According to r²SCAN, from the Fermi surface, FeAl6 (Cmcm) has a ⟨ħω_p⟩ of 3.23 eV.

According to r²SCAN, from the Fermi surface, Ir3Si (I4/mcm) has a ⟨ħω_p⟩ of 2.57 eV.